DFT results

DFT (LDA) predicts that a bilayer of H-MoSTe (S-Mo-Te from the bottom) on H-MoSTe (Te-Mo-S from the bottom) sliding from AbA BcB to AbA CaC stacking (bottom-up stacking notation, uppercase anions) (remark: not checked against measurements) has a lattice constant set equal to that of the freestanding monolayer of 3.292 Å, a single-layer 2D elastic constant C11 of 120.5 N/m and a single-layer 2D elastic constant C12 of 24.9 N/m.

r2SCAN+rVV10 predicts that a bilayer of GaSe-type In2SeTe (Se-In-In-Te from the bottom) sliding from AbbA BccB to AbbA CaaC stacking (bottom-up stacking notation, uppercase anions) has a lattice constant set equal to that of the freestanding monolayer of 4.154 Å.